alpha-quartz SiO2 in P3221 / non-SCC DFTB (tight binding) / energy relative to the Imma phase -10.03 meV atom⁻¹